First-principles data

[LDA] CsRbV2N4 in F-43m (remark: doubtful: it includes the strain energy of another functional's geometry): RbVN2–CsVN2 mixing energy (I-42d endmembers as reference) = 3.757 meV per atom